{"formula": "IrPdPt", "sg": "P3m1", "xc": "r2SCAN", "imaginary part of the dielectric constant due to interband transitions at 3 eV": 12, "imaginary part of the dielectric constant due to interband transitions at 5 eV": 4.7}
{"formula": "V3Cr3Si2 (vanadium chromium silicide)", "sg": "Pmm2", "xc": "r2SCAN", "mean atoms-in-molecules (AIM) basin volume for V [Å^3]": 10.1, "mean atoms-in-molecules (AIM) basin volume for Cr [Å^3]": 11.4, "mean atoms-in-molecules (AIM) basin volume for Si [Å^3]": 15.7}
{"formula": "Pu2O5 (plutonium oxide)", "sg": "C2/c", "xc": "r2SCAN shifted to the HSE06 gap", "RI (long-wavelength limit)": 2.16, "ε∞": 4.67, "589 nm refractive index": 2.28, "Δn (long-wavelength limit)": 0.097, "birefringence at 589 nm": 0.072, "absorption threshold for vertical transitions at α = 1 μm⁻¹ [eV]": 2.90}
{"formula": "AgIrS2 (silver iridium sulfide)", "sg": "R-3m", "xc": "r2SCAN", "average volume per atom [Å³/atom]": 19.6}
{"formula": "Rb2TaNbO6", "sg": "Fm-3m", "xc": "r2SCAN", "electron effective mass m* [mₑ]": 0.47}
{"formula": "Pd3AgAu4", "sg": "C2/m", "xc": "r2SCAN", "imaginary part of the dielectric constant due to interband transitions at 3 eV": 10, "imaginary part of the dielectric constant due to interband transitions at 5 eV": 4.8}
{"formula": "TbCr2Si2 (terbium chromium silicide)", "sg": "I4/mmm", "xc": "r2SCAN", "CIELAB lightness": 77, "a* value": 3, "CIELAB b*": 9, "chroma in the CIE L*a*b* colour space": 9}
{"formula": "Ca-Al compound CaAl", "sg": "I4/mmm", "xc": "r2SCAN", "mean atoms-in-molecules (AIM) basin volume for Ca [Å^3]": 15.8, "mean atoms-in-molecules (AIM) basin volume for Al [Å^3]": 35.8}
{"formula": "LiLaNpO5 (lithium lanthanum neptunium oxide)", "sg": "C2/c", "xc": "r2SCAN shifted to the HSE06 gap", "absorption threshold for vertical transitions at α = 1 μm⁻¹ [eV]": 4.25, "computed absorption onset energy minus bandgap [eV]": 0.45, "absorption threshold for vertical transitions at α = 10 μm⁻¹ [eV]": 5.08, "direct-transition absorption coefficient α(589 nm) [per μm]": 0.00, "ideal solar cell efficiency η (thickness L = 0.5 μm, direct absorption) [%]": 0.0}
{"formula": "Ba6Te3Se2S", "sg": "C2/m", "xc": "r2SCAN+rVV10", "Pugh ratio (K/G)": 1.74, "longitudinal speed of sound [km s⁻¹]": 3.62, "speed of sound (transverse waves) [km s⁻¹]": 2.07, "vm [km s⁻¹]": 2.30, "characteristic Debye temperature Θ [K]": 202, "minimum phonon thermal conductivity [W/m-K]": 0.38}
{"formula": "Sr2MnCmO6", "sg": "P21/c", "xc": "r2SCAN+U", "Sr 4d partial density of states at the Fermi level per eV per Sr atom": 0.009, "Mn 3d partial density of states at the Fermi level per eV per Mn atom": 0.12, "N_6d(EF) of curium in states/(eV·Cm atom)": 0.019, "N_5f(EF) of curium in states/(eV·Cm atom)": 1.34, "O 2p partial density of states at the Fermi level per eV per O atom": 0.25}
{"formula": "Mg2TeS", "sg": "R3m", "xc": "r2SCAN+rVV10 shifted to the HSE06 gap", "RI (long-wavelength limit)": 2.16, "ε∞": 4.68, "589 nm refractive index": 2.27, "Δn (long-wavelength limit)": 0.012, "birefringence at 589 nm": 0.011, "absorption threshold for vertical transitions at α = 1 μm⁻¹ [eV]": 3.42}
{"formula": "CsFeMo2O8 (cesium iron molybdenum oxide)", "sg": "P-3", "xc": "HSE06", "computed lowest direct bandgap [eV]": 3.98}
{"formula": "VRhAs (vanadium rhodium arsenide)", "sg": "Pnma", "xc": "r2SCAN", "V 3d electron count per atom (filled states)": 3.9, "centre of gravity of the occupied V 3d states with respect to the top of the valence band [eV]": -1.72, "Rh 4d electron count per atom (filled states)": 8.3, "centre of gravity of the occupied Rh 4d states with respect to the top of the valence band [eV]": -3.32, "As 4s electron count per atom (filled states)": 1.5, "centre of gravity of the occupied As 4s states with respect to the top of the valence band [eV]": -12.73}
{"formula": "HoVO4", "sg": "I41/a", "xc": "r2SCAN", "Ho 5d electron count per atom (filled states)": 1.1, "centre of gravity of the occupied Ho 5d states with respect to the top of the valence band [eV]": -3.10, "V 3d electron count per atom (filled states)": 2.9, "centre of gravity of the occupied V 3d states with respect to the top of the valence band [eV]": -3.36, "O 2p electron count per atom (filled states)": 4.8, "centre of gravity of the occupied O 2p states with respect to the top of the valence band [eV]": -2.28}
{"formula": "TlCrO4Br", "sg": "C2/m", "xc": "r2SCAN", "nearest-neighbour Cr–O distance [Å]": 1.63, "nearest-neighbour Tl–O distance [Å]": 2.22, "nearest-neighbour Tl–Br distance [Å]": 2.70}
{"formula": "CsScGeSe3", "sg": "P21/m", "xc": "r2SCAN+rVV10", "ΔHf [eV atom⁻¹]": -1.37}
{"formula": "NaNF", "sg": "P21/c", "xc": "r2SCAN with spin–orbit coupling", "valence-band spin splitting [meV]": 0.00, "spin-splitting coefficient αVB [eV Å]": 0.00, "SOC-induced conduction-band spin splitting [meV]": 0.00, "k-linear conduction-band spin-splitting coefficient [eV Å]": 0.00}
{"formula": "HgRb2SiTe4", "sg": "I-42m", "xc": "r2SCAN+rVV10", "bulk elastic modulus [GPa]": 21}
{"formula": "Mg-Pd-Ga compound MgPd3Ga", "sg": "Cmcm", "xc": "r2SCAN", "volume-specific absorption cross-section σ_abs/V of a small sphere in H₂O (400–700 nm) [μm²/μm³]": 29, "volume-specific absorption cross-section σ_abs/V of a small sphere in H₂O (700–1350 nm) [μm²/μm³]": 4.3}
{"formula": "Zr-Co-Rh compound Zr6CoRh", "sg": "I4/mmm", "xc": "r2SCAN", "average net Bader charge per Zr atom [e]": 0.52, "average net Bader charge per Co atom [e]": -1.17, "average net Bader charge per Rh atom [e]": -1.96}
{"formula": "Ag2ZnGeTe4", "sg": "I-42m", "xc": "r2SCAN+rVV10", "computed band gap [eV]": 0.00}
{"formula": "Ca2Mn12P7 (calcium manganese phosphide)", "sg": "P-6", "xc": "r2SCAN", "Ca 3d partial density of states at the Fermi level per eV per Ca atom": 0.31, "Mn 3d partial density of states at the Fermi level per eV per Mn atom": 0.64, "P 3p partial density of states at the Fermi level per eV per P atom": 0.084}
{"formula": "RbPdSe (rubidium palladium selenide)", "sg": "C2/m", "xc": "r2SCAN+rVV10", "plasma energy ħω_p [eV]": 3.11, "√⟨v_F²⟩ [×10⁵ m/s]": 6.45, "electrical resistivity times electron MFP [×10⁻¹⁶ Ω m²]": 34.3, "lowest free-carrier plasma energy [eV]": 0.14, "ωp,max [eV]": 5.03, "resistivity–mean free path product along the best axis [×10⁻¹⁶ Ω m²]": 13.5}